La3Pd6Zn2Al (P-3m1) by r²SCAN → mean atomic volume 21 A^3/atom
KAc(SO₄)₂ (P1̄) by r²SCAN → electric field gradient Vzz at K 1.35 ×10²¹ V/m², asymmetry parameter of the electric field gradient at K 0.49, magnitude of CQ(K) 1.97 MHz, highest-frequency K NQR line 1.02 MHz, electric field gradient Vzz at Ac 17.0 ×10²¹ V/m², asymmetry parameter of the electric field gradient at Ac 0.62
V₂MoTe₆ (C2/m) by r2SCAN+rVV10 → formation enthalpy -0.3 eV per atom
Pt5Al3 (Pbam) by r²SCAN → 5d-projected electron count per Pt site in the occupied bands 9.0, Pt 5d-band center vs. EF (occupied states) -4.15 eV, 3p-projected electron count per Al site in the occupied bands 2.2, Al 3p-band center vs. EF (occupied states) -5.28 eV